Simulation summary

| formula | case | method | remark | E_B (bound if positive) relative to 2 separate interstitial H atoms at 4.7 Å in a-InGaZnO4, for E_F = E_CBM(a-InGaZnO4) [eV] |
|---|---|---|---|---|
| an O vacancy with added 2 H near the interface of amorphous Al2O3 on amorphous InGaZnO4 | 2.5 Å into the amorphous InGaZnO4 from interface 2 | DFT-HSE06 | one site in one model; includes a wider rearrangement of the stack; not checked against measurements | -0.85 |